{"formula": "silver cadmium nickel selenide Ag3CdNiSe4", "sg": "No. 215", "case": "moments aligned ferromagnetically", "xc": "RPBE", "volume per atom [A^3/atom]": 26.4}
{"formula": "beryllium magnesium zinc oxide Be2MgZn2O5", "sg": "No. 8", "case": "under biaxial strain of -3% in the (001) plane", "xc": "DFT (PBEsol)", "conduction-band effective mass [mₑ]": 0.35}
{"formula": "γ-CuBr", "expt.": "electron mass 0.28 m_e", "xc": "GFN1-xTB (tight binding)", "conduction-band effective mass [mₑ]": 0.32}
{"formula": "strontium hafnium titanium oxide Sr3Hf2TiO9", "sg": "No. 164", "xc": "DFT (PBEsol)", "ΔE_f [eV/atom]": -3.41}